Calculated properties

Q: What does DFT (PBE) give for the (101) surface plane of tetragonal Zr₄CuHg (space group P4/mmm, No. 123) (thickness t = 12.4 Å)?
A: The E_vac − EF is 3.3 eV.

Q: What does DFT (PBE) give for the (001) surface plane of wolframite-type nickel(II) tungstate (thickness t = 9.9 Å)?
A: The electron affinity (EA) is 6.0 eV.